Computed values

[r2SCAN] La3CmO7 in Cmcm: net moment = 5 μB per formula unit, magnetisation = 0.33 T
[r2SCAN] trigonal PuCm2O6 in #164: net moment = 16 μB per formula unit, magnetisation = 1.57 T, spin polarisation at Fermi level = 100 %
[r2SCAN] tetragonal Cs4CmO5 in #79: net moment = 4 μB per formula unit, magnetisation = 0.19 T, spin polarisation at Fermi level = 100 %
[r2SCAN] monoclinic Ra2Ag5CmS6 in #12: net moment = 0.00 μB per formula unit